Simulation summary

Crystal	Symmetry	System	Functional	Remark	Result
tetragonal Cs2SnBrF5	No. 107	(110) surface plane	r2SCAN+rVV10	-	E_surf 0.21 J m⁻²
monoclinic Pt5Au	No. 12	-	r2SCAN+rVV10	-	enthalpy of formation 0.03 eV/atom
SiC: 4H-SiC with 3 C added, in charge state +1, structure 2cd7c0	-	-	PBEsol	-	relative energy (starting structure = 0) -1.82 eV
tetragonal CaPtBe	No. 109	(101) surface plane	r2SCAN+rVV10	-	E_surf 1.25 J m⁻²
SnS2Cl2	P21/c	(100) surface	HSE06, with the vacuum from r2SCAN+rVV10	-	HSE06 ionisation potential (IP) for the lowest-energy facet 7.67 eV; electron affinity χ calculated with HSE06 5.18 eV
Ba2Pt	Pnnm	-	PBE	-	enthalpy of formation -0.66 eV/atom
MoSi2-type Hf2Cu	I4/mmm	-	r2SCAN+rVV10	-	calculated energy gap 0.00 eV
Cl–Si(O)–CH2–Si–OH dimer system subjected to +1.2% applied strain	-	-	PBE	-	strain plus steric repulsion energy 0.91 eV per dimer; ionization energy (IE) 5.26 eV
Ta2N3	P-4m2	(001) surface	PET-MAD, on a structure that it relaxed and DFT didn't	-	hydrogen adatom adsorption energy Ead predicted by an ML potential on its own relaxed structure -0.72 eV
monoclinic Ca2NdMg4Ge4	No. 12	-	r2SCAN	4f moments left out	magnetization M 0.00 μB/atom
orthorhombic InOBr (indium oxybromide)	No. 59	-	vdW-DF-cx	-	volumetric mass density 5.38 g/cm³; formation energy with respect to competing phases 0 meV/atom
cubic perovskite strontium hafnium sulfide	-	(211) surface plane	r2SCAN	perhaps lowered by a distortion	E_surf 0.45 J m⁻²
orthorhombic CaAl2ThO6	No. 26	-	r2SCAN	-	magnetization M 0.00 μB/atom
Ca2MgTeO6	P-1	-	r2SCAN	-	enthalpy of formation -2.48 eV/atom
monoclinic CsBO2 (cesium metaborate)	No. 5	-	HSE06	-	calculated energy gap 5.24 eV
monoclinic Li5Si2BO8	No. 7	-	r2SCAN	-	magnetization M 0.00 μB/atom